DFT results

formula & symmetry & method & result \\
\hline
TlPbPO4 & No. 11 & r2SCAN+rVV10 & distance to the next valence band 0.00 eV \\
La$_2$Mg$_3$Sn$_4$ & Cmce, No. 64 & r2SCAN meta-GGA & plasma frequency 3.40 eV; rms Fermi velocity 5.14 ×10⁵ m/s; resistivity times mean free path 24.4 ×10⁻¹⁶ Ω m²; lowest plasma frequency 2.25 eV; highest plasma frequency 4.52 eV; resistivity times mean free path along best axis 15.1 ×10⁻¹⁶ Ω m² \\
La$_2$BC$_2$ & I4/mmm, No. 139 & r2SCAN meta-GGA & resistivity times mean free path along worst axis 26.1 ×10⁻¹⁶ Ω m² \\
Ta$_4$CuSi & I422, No. 97 & r2SCAN meta-GGA & states at Fermi level with spin-orbit coupling 0.55 per eV per atom; cohesive energy with spin-orbit coupling 6.81 eV/atom \\
Fr2WBr6 & No. 225 & r2SCAN+U+rVV10 & distance to the next valence band of its spin 0.02 eV \\
C$_{10}$H$_{20}$ClNO$_3$ & Cc, No. 9 & r2SCAN+rVV10 & mean Bader charge (C) 0.32 e; mean Bader charge (H) 0.11 e; mean Bader charge (O) -1.22 e; mean Bader charge (N) -1.02 e; mean Bader charge (Cl) -0.76 e \\
Rb$_2$K$_3$AgP$_2$ & P6$_3$/mmc, No. 194 & r2SCAN+rVV10 shifted to the HSE06 gap & refractive index at 589 nm (across c) 2.65; refractive index at 589 nm (along c) 3.98 \\
Li$_6$Sr$_3$Pb$_5$ & Immm, No. 71 & r2SCAN meta-GGA & plasma frequency 2.83 eV; rms Fermi velocity 5.01 ×10⁵ m/s; resistivity times mean free path 32.5 ×10⁻¹⁶ Ω m²; lowest plasma frequency 2.07 eV; highest plasma frequency 3.16 eV; resistivity times mean free path along best axis 25.3 ×10⁻¹⁶ Ω m² \\
Y$_5$In$_2$Ga & Pbam, No. 55 & r2SCAN meta-GGA & colour CIELAB (L*) 76; colour CIELAB (a*) 4; colour CIELAB (b*) 6; colour CIELAB (C*) 7 \\
Ba4RhI4 & C2/m & r2SCAN+rVV10 & interband ε2 (0.5 eV) 9.0; interband ε2 (0.75 eV) 3.3; interband ε2 (1 eV) 1.2; interband ε2 (1.25 eV) 1.0; interband ε2 (1.5 eV) 0.99; interband ε2 (2 eV) 3.8 \\
Ca$_2$In$_5$Bi$_5$ & C2/m, No. 12 & r2SCAN+rVV10 & states at the Fermi level per eV per atom of its element (Ca 3d) 0.17; states at the Fermi level per eV per atom of its element (In 5s) 0.053; states at the Fermi level per eV per atom of its element (In 5p) 0.22; states at the Fermi level per eV per atom of its element (Bi 6s) 0.032; states at the Fermi level per eV per atom of its element (Bi 6p) 0.29 \\
C$_{20}$H$_6$F$_{10}$N$_2$ & P$\bar{1}$, No. 2 & r2SCAN+rVV10 & elastic constant (C24) 4.0 GPa; elastic constant (C25) 5.2 GPa; elastic constant (C26) 4.5 GPa; elastic constant (C34) 2.2 GPa; elastic constant (C35) 0.1 GPa; elastic constant (C36) 4.7 GPa \\
DyCr$_2$Si$_2$ & I4/mmm, No. 139 & r2SCAN meta-GGA & absorption of a small sphere in water (400 to 700 nm) 12 μm²/μm³; absorption of a small sphere in water (700 to 1350 nm) 5.1 μm²/μm³ \\
Hf$_2$MoC$_3$ & P$\bar{3}$m1, No. 164 & r2SCAN meta-GGA & resistivity times mean free path along worst axis 29.2 ×10⁻¹⁶ Ω m² \\
Co$_4$AgGa$_5$ & P4/mmm, No. 123 & r2SCAN meta-GGA & plasma frequency 4.38 eV; rms Fermi velocity 5.79 ×10⁵ m/s; resistivity times mean free path 15.1 ×10⁻¹⁶ Ω m²; lowest plasma frequency 2.85 eV; highest plasma frequency 4.98 eV; resistivity times mean free path along best axis 11.6 ×10⁻¹⁶ Ω m² \\
Mn$_6$Ga$_{29}$ & P$\bar{1}$, No. 2 & r2SCAN meta-GGA & bulk modulus 77 GPa \\
HoPt$_2$Si & Pnma, No. 62 & r2SCAN meta-GGA & states at Fermi level with spin-orbit coupling 0.35 per eV per atom \\
C$_5$H$_6$ClN$_3$ & P2$_1$/c, No. 14 & r2SCAN+rVV10 & mean Bader basin volume (C) 9.2 Å³; mean Bader basin volume (H) 4.7 Å³; mean Bader basin volume (N) 13.8 Å³; mean Bader basin volume (Cl) 27.7 Å³ \\
FeRh$_4$Ge$_2$ & R$\bar{3}$m, No. 166 & r2SCAN meta-GGA & interband ε2 (3 eV) 17; interband ε2 (5 eV) 7.7 \\
AuHfN & Pmmn, No. 59 & r2SCAN meta-GGA & energy of formation -1.24 eV/atom \\
RbCeCoF6 & No. 74 & r2SCAN+U & quadrupole coupling size (Co) 87.1 MHz; highest NQR line (Co) 17.2 MHz \\
C12H5N5O2S6 & P-1 & r2SCAN + spin-orbit coupling & valence spin splitting 0.00 meV; valence spin splitting coefficient α 0.00 eV Å; conduction spin splitting 0.00 meV; conduction spin splitting coefficient α 0.00 eV Å \\
ZrAu2 & I4/mmm & r2SCAN meta-GGA & mean spins with what they induce (Zr) 0.36 μB \\
La$_3$Ir$_2$In$_3$ & C2/m, No. 12 & r2SCAN meta-GGA & plasma frequency 3.07 eV; rms Fermi velocity 4.58 ×10⁵ m/s; resistivity times mean free path 25.3 ×10⁻¹⁶ Ω m²; lowest plasma frequency 2.69 eV; highest plasma frequency 3.60 eV; resistivity times mean free path along best axis 19.2 ×10⁻¹⁶ Ω m² \\
Y3NCl6 & P-1 & r2SCAN meta-GGA & mean Bader charge (Y) 2.13 e; mean Bader charge (N) -1.80 e; mean Bader charge (Cl) -0.77 e \\
Fe$_3$O$_2$F$_4$ & P1, No. 1 & r2SCAN+U & volume 11.4 Å³/atom \\
TlCuCoCl$_5$ & P1, No. 1 & r2SCAN+U+rVV10 shifted to the HSE06 gap & refractive index at 589 nm (at 40° from b) 2.06; refractive index at 589 nm (at 26° from a) 2.24; refractive index at 589 nm (at 3° from c) 2.88 \\
ordered LaSe$_{0.75}$S$_{0.25}$ & Cmmm, No. 65 & r2SCAN+rVV10 & unscreened plasma energy of free electrons 3.85 eV; least unscreened plasma energy over polarisations 3.34 eV; lowest plasmon 11.55 eV; plasmonic quality −ε1/ε2 at 633 nm 0.93; sunlight absorbed by an opaque piece 42 %; daylight through a 10 nm film 74 % \\
HgGaAlTe$_4$ & I$\bar{4}$, No. 82 & r2SCAN meta-GGA & r2SCAN gap without the coupling 1.55 eV \\
SrMoO3(HAsO4)·H2O & C2/c & r2SCAN meta-GGA & electron mass (along b) 1.3 m_e; electron mass (at 6° from a) 1.9 m_e; electron mass (at 6° from the normal to the ab plane) 2.6 m_e \\
Y$_3$RuAl$_3$Si$_2$ & P$\bar{6}$2m, No. 189 & r2SCAN meta-GGA & mean Bader charge (Y) 1.60 e; mean Bader charge (Ru) -3.56 e; mean Bader charge (Al) 1.11 e; mean Bader charge (Si) -2.30 e \\
CsGaTe$_2$ & C2/c, No. 15 & r2SCAN+rVV10 & elastic constant (C44) 5.7 GPa; elastic constant (C55) 5.7 GPa; elastic constant (C66) 20.7 GPa; elastic constant (C15) 0.1 GPa; elastic constant (C25) 0.1 GPa; elastic constant (C35) 0.1 GPa \\